First-principles data

Sn6SiO8 (No. 119), Sn-site Li (Li_Sn), 1/12 substitution; r2SCAN+rVV10 (remark: doubtful: the moment doesn't fit the electron count, so bands are partly filled on this k-mesh); calculated largest gap near E_F 0.976 eV; calculated energy gap between occupied and unoccupied states 0.000 eV
CsNaHgS2 (C2/m); HISS; calculated largest gap near E_F 3.894 eV; calculated energy gap between occupied and unoccupied states 3.894 eV